Calculated properties

Within PBEsol+DMFT at 300 K with a fixed double counting, Cr3S4 (I41/amd, no. 141) (double counting: fixed, bands: pbesol, kelvin: 300) is found to have a spectral weight on magnetic ions normalised to the total at the poorer edge of the DMFT energy gap, assigned 0 if there is no gap or a broad band sets it of 0.00 %.
Nb6Mn6GeSi5 (P-62m, no. 189) (double counting: fixed, bands: r2scan, kelvin: 600) was studied in r²SCAN+DMFT at 600 K with a fixed double counting, where its spectral weight on magnetic ions normalised to the total at the poorer edge of the DMFT energy gap, assigned 0 if there is no gap or a broad band sets it equals 0.00 %.
Co3Ni (Pmmn, no. 59) (double counting: fixed, bands: r2scan, kelvin: 600) was studied in r²SCAN+DMFT at 600 K with a fixed double counting, where its spectral weight on magnetic ions normalised to the total at the poorer edge of the DMFT energy gap, assigned 0 if there is no gap or a broad band sets it equals 0.00 % and its mean persistent Co moment (DMFT) equals 0.72 Bohr magnetons.
Within PBEsol+DMFT at 600 K with a fixed double counting, α-MoB is found to have a spectral weight on magnetic ions normalised to the total at the poorer edge of the DMFT energy gap, assigned 0 if there is no gap or a broad band sets it of 0.00 %.